DFT results

- MoUB4 (Cmmm): r2SCAN magnetisation 0.00 T, size of the spin polarisation at Fermi level 0.0 %, lead of parallel spins over the best other order -31.5 meV per magnetic atom
- TaCs2OI5 (I4mm): r2SCAN+rVV10 hole mass in the heaviest direction 1.80 mₑ, density-of-states mass of the holes 2.22 mₑ, holes' distance to the next band at their edge 0.00 eV, holes' least distance to the next band, among the states near their edge 0.00 eV
- ZnFeKP2 (Cccm): r2SCAN linear response magnon bandwidth by linear response 308 meV, Curie-Weiss temperature by linear response -2364 K, magnon speed by linear response 133.3 km/s
- PaScBa2O6 (C2/m): r2SCAN volume 15.6 Å³/atom